Simulation summary

At the HSE06 ΔSCF on r²SCAN+rVV10 geometries level, a C atom (in C2H4; bonded to 2 H and C, and to Si of the surface) of reacted C2H4 (inserted into a surface Si-O bond) on dehydrated amorphous SiO2 with strained, exposed Si sites and 1.4 free OH/nm² (coverage 0.69 × 10¹⁴ cm⁻²) (remark: its lab check passed, but had no case like this; one small patch, and a learned potential made the glass; the surface is metastable, as it has a lower form; other products may be lower) shows a core-level C 1s binding energy (from the vacuum level of the adsorbate-free surface, calibrated to one measured line) of 290.46 eV.